Simulation summary

Crystal; Case; Theory; Remark; Result
Σ5 (310)[001] symmetric tilt grain boundary of Cu3Au-type Al3Sc with substitutional Co on Al sites; GB solute coverage = 0.95 atoms nm⁻²; PBEsol + Landauer transport; "the same calculation in r2SCAN missed its lab check on pure metals' clean boundaries; may not be converged"; "ΔRA relative to the clean boundary 0.060 fΩ m²; RA 1.82 fΩ m²; mean reflection coefficient for electrons 51.4 %; Landauer G/A 0.2825 ×10¹⁵ S/m²"
Co at the Σ19 (331) symmetric tilt grain boundary about [1-10] in fcc Cu; Cu-site substitution, solute areal density 0.9 nm⁻²; LDA + Landauer transport; "the same calculation in r2SCAN missed its lab check on pure metals' clean boundaries; the solute hardly binds there; the solute's site lies off the boundary plane; what a magnetic solute adds depends strongly on the functional; may not be converged"; "ΔRA relative to the clean boundary 0.069 fΩ m²; RA 0.315 fΩ m²; mean reflection coefficient for electrons 26.8 %; Landauer G/A 0.8486 ×10¹⁵ S/m²"
Cu-doped Σ11(113)[1-10] symmetric tilt grain boundary in bcc Mo; Mo-site substitution, solute areal density 1.01 nm⁻²; r2SCAN + Landauer transport; "this method missed its lab check on pure metals' clean boundaries; may not be converged"; "ΔRA relative to the clean boundary 0.037 fΩ m²; RA 0.895 fΩ m²; mean reflection coefficient for electrons 52.2 %; Landauer G/A 0.5831 ×10¹⁵ S/m²"
Ni solute at the Al Σ5(210)[001] STGB (fcc); interstitial solute, 1.12×10¹⁴ atoms/cm²; LAK + Landauer transport; "the same calculation in r2SCAN missed its lab check on pure metals' clean boundaries; may not be converged"; "ΔRA relative to the clean boundary 0.027 fΩ m²; RA 0.477 fΩ m²; mean reflection coefficient for electrons 39.8 %; Landauer G/A 0.8339 ×10¹⁵ S/m²"
C interstitial at the asymmetric Σ27 (1 -4 1)/(-11 -4 5) grain boundary in bcc W (θ = 35.4°); rank 70 among 77 sites, lowest MLIP energy first, solute density 0.78 nm⁻²; LAK + Landauer transport; the same calculation in r2SCAN missed its lab check on pure metals' clean boundaries; "ΔRA relative to the clean boundary 0.056 fΩ m²; RA 1.71 fΩ m²; mean probability of electron backscattering into the (1 -4 1) grain for incidence from that grain 57.0 %; mean probability of electron backscattering into the (-11 -4 5) grain for incidence from that grain 55.4 %; Landauer G/A 0.3282 ×10¹⁵ S/m²"
cobalt at the Σ3 (111) coherent twin boundary with a [1-10] tilt axis in fcc iridium; Ir-site substitution, solute areal density 5.21 nm⁻²; LDA + Landauer transport; "the same calculation in r2SCAN missed its lab check on pure metals' clean boundaries; what a magnetic solute adds depends strongly on the functional; may not be converged"; "ΔRA relative to the clean boundary 0.124 fΩ m²; RA 0.220 fΩ m²; mean reflection coefficient for electrons 29.7 %; Landauer G/A 1.351 ×10¹⁵ S/m²"
Mg substituting for Al at the (112)[1-10] symmetric tilt grain boundary in θ-CuAl2; 1.21 solute atoms per nm²; PBEsol + Landauer transport; "the same calculation in r2SCAN missed its lab check on pure metals' clean boundaries; may include another fault beside the boundary; a lower structure may exist; may not be converged"; "ΔRA relative to the clean boundary 0.016 fΩ m²; RA 0.532 fΩ m²; mean reflection coefficient for electrons 35.3 %; Landauer G/A 0.6647 ×10¹⁵ S/m²"
Ti substituting for Ni at the Σ9 (221)[1-10] symmetric tilt grain boundary in CsCl-type NiAl; 4.06 solute atoms per nm²; r2SCAN + Landauer transport; "this method missed its lab check on pure metals' clean boundaries; a lower structure may exist; may not be converged"; "ΔRA relative to the clean boundary 0.090 fΩ m²; RA 1.21 fΩ m²; mean reflection coefficient for electrons 56.2 %; Landauer G/A 0.4651 ×10¹⁵ S/m²"
Sn at the (11-24)[1-100] symmetric tilt grain boundary in hcp Ru; substituting for Ru, 1.55 solute atoms per nm²; LAK + Landauer transport; "the same calculation in r2SCAN missed its lab check on pure metals' clean boundaries; may not be converged"; "ΔRA relative to the clean boundary -0.046 fΩ m²; RA 0.703 fΩ m²; mean reflection coefficient for electrons 55.4 %; Landauer G/A 0.7882 ×10¹⁵ S/m²"
Mo substituting for Si at the (101) twin boundary in MnP-type NiSi; 1.98 solute atoms per nm²; PBEsol + Landauer transport; "the same calculation in r2SCAN missed its lab check on pure metals' clean boundaries; a lower structure may exist; may not be converged"; "ΔRA relative to the clean boundary 0.75 fΩ m²; RA 2.35 fΩ m²; mean reflection coefficient for electrons 59.9 %; Landauer G/A 0.2542 ×10¹⁵ S/m²"
Cu at the Σ9 (114)[1-10] symmetric tilt grain boundary in fcc Rh; substituting for Rh, 0.82 solute atoms per nm²; LAK + Landauer transport; "the same calculation in r2SCAN missed its lab check on pure metals' clean boundaries; may not be converged"; "ΔRA relative to the clean boundary 0.025 fΩ m²; RA 0.424 fΩ m²; mean reflection coefficient for electrons 50.4 %; Landauer G/A 1.187 ×10¹⁵ S/m²"